[r²SCAN shifted to the HSE06 gap] MnCu2SiSe4 (I-42m): real part of the refractive index at 589 nm with the electric field perpendicular to c = 3.03, index of refraction along c at a wavelength of 589 nm = 3.17
[r²SCAN+U shifted to the HSE06 gap] Cr4Li3O8 (R-3m): refractive index extrapolated to infinite wavelength = 2.22, optical dielectric constant = 4.91, RI at 589 nm = 3.02, optical anisotropy Δn in the long-wavelength limit = 0.421, Δn(589 nm) = 1.757, absorption threshold for vertical transitions at α = 1 μm⁻¹ = 2.05 eV
[r2SCAN] PdY2 (Pnma): elastic stiffness constant C44 = 21.9 GPa, elastic stiffness constant C55 = 13.0 GPa, elastic stiffness constant C66 = 26.5 GPa
[r2SCAN] ZnNa6Si2 (C2/m): computed band gap E_g = 0.2 eV